Calculated properties

With DFT-PBEsol, we obtain for a step running parallel to [011] on Al-terminated (100) terraces of ruthenium aluminide (Pm-3m, #221) (unreconstructed, one layer high, from the vicinal (3 -1 1) surface with terraces 6.3 Å wide, second lowest-energy edge termination in PBEsol at midway chemical potentials, whose least coordinated atom is Al with 4 neighbours, with 1 more Al atom per period than the crystal and its terraces would have, for the Ru atom with 11 neighbours within 3.09 Å) an outward displacement from the bulk site (normal to the vicinal surface) of 0.05 Å, a mean change in its bond lengths from the bulk of -1.1 % and a centre of its occupied d states (relative to the Fermi level) of -2.63 eV.